First-principles data

bare AlN (11-20) surface, neutral Si atom on Al's site, 1.07 nm² cell by r2SCAN+rVV10 (remark: includes a rearrangement of the surface; the reference has a trapped carrier, so it depends on that one's depth) => mean length of the Si atom's bonds to the host (in the fourth atomic layer) 1.77 Å
Cl-covered Ge(001)-2×1, neutral Si atom on Ge's site, 1.28 nm² cell by r2SCAN+rVV10 => mean length of the Si atom's bonds to the host (in the sixth atomic layer) 2.41 Å, mean length of the Si atom's bonds to the host (in the ninth atomic layer) 2.41 Å
clean GaAs(001)-(2×4)β2, neutral Si atom on Ga's site, 2.55 nm² cell by r2SCAN+rVV10 (remark: includes a rearrangement of the surface; the reference has a trapped carrier, so it depends on that one's depth) => mean length of the Si atom's bonds to the host (in the fourth atomic layer) 2.39 Å
clean GaN(10-10) under −3.0% biaxial strain, neutral Si atom on Ga's site, 1.24 nm² cell by r2SCAN+rVV10 (remark: includes a rearrangement of the surface; the reference has a trapped carrier, so it depends on that one's depth) => mean length of the Si atom's bonds to the host (in the sixth atomic layer) 1.76 Å
bare GaP (110) surface, reaction Si (adatom) + Ga (top layer) → Si (top layer) + Ga (adatom) (incorporation of an adatom), 1.25 nm² cell by r2SCAN+rVV10 => mean length of the Si atom's bonds to the host (as an adatom) 2.41 Å, mean length of the Si atom's bonds to the host (in the top layer) 2.36 Å